DFT results

* c-BN, S-vacancy pair (S$_\text{N}$–v$_\text{N}$): HSE06 (remark: S_N–v_N(0) can rearrange into a lower defect; S_N–v_N(-2) can rearrange into a lower defect; S_N–v_N(-2) has rearranged away from the named sites; S_N–v_N can rearrange into a lower defect) (0/−2) defect level above the top of the valence band 5.06 eV, (0/−2) defect level below the bottom of the conduction band 0.73 eV
* AlF3 [Cmcm], O on F's site, site 4c at 0 0.03 0.25: DD-RSH-CAM (+1/0) defect level above the top of the valence band 5.68 eV, (+1/0) defect level below the bottom of the conduction band 9.96 eV, (0/−1) defect level above the top of the valence band 9.31 eV, (0/−1) defect level below the bottom of the conduction band 6.33 eV
* CdSnAsP [I2$_1$2$_1$2$_1$], substitutional In on the Cd site: r2SCAN+rVV10 with HSE06 band edges (+1/0) defect level above the top of the valence band 0.74 eV, (+1/0) defect level below the bottom of the conduction band 0.01 eV
* Mg$_3$P$_2$ [Ia-3], missing Mg atom: r2SCAN with HSE06 band edges (remark: further charges may be stable) (+4/+3) defect level above the top of the valence band 0.49 eV, (+4/+3) defect level below the bottom of the conduction band 1.75 eV, (−1/−2) defect level above the top of the valence band 1.06 eV, (−1/−2) defect level below the bottom of the conduction band 1.19 eV
* Ag2CdSiSe4 [I-42m], Ag vacancy: HSE06 (0/−1) defect level above the top of the valence band 0.10 eV, (0/−1) defect level below the bottom of the conduction band 1.30 eV
* ScNbO$_4$ [Pnc2], substitutional Ti on the Nb site: HSE06 (remark: further charges may be stable) (+2/+1) defect level above the top of the valence band 0.59 eV, (+2/+1) defect level below the bottom of the conduction band 4.32 eV, (+1/−1) defect level above the top of the valence band 1.13 eV, (+1/−1) defect level below the bottom of the conduction band 3.79 eV
* NaErS$_2$ [R-3m], substitutional Mg on the Er site: HSE06 (remark: 4f levels left out) (+1/−1) defect level above the top of the valence band 0.51 eV, (+1/−1) defect level below the bottom of the conduction band 2.74 eV
* GaAl$_3$N$_4$ [P-43m], substitutional Mg on the Ga site: HSE06 (remark: further charges may be stable) (0/−1) defect level above the top of the valence band 0.76 eV, (0/−1) defect level below the bottom of the conduction band 3.87 eV